At the DD-r²SCAN level, In on Ge's site next to N on Ge's site in diamond-cubic Ge (Fd-3m) (in its lowest form at each charge) shows a minimum principal component of the elastic dipole tensor for q = 0 (positive = expansive) of -7.5 eV, a middle principal value of the elastic dipole tensor P_ij at q = 0 (positive = expands the crystal) of -7.5 eV and a largest eigenvalue of the defect force-dipole tensor at charge 0 (positive when the defect expands the lattice) of -6.3 eV.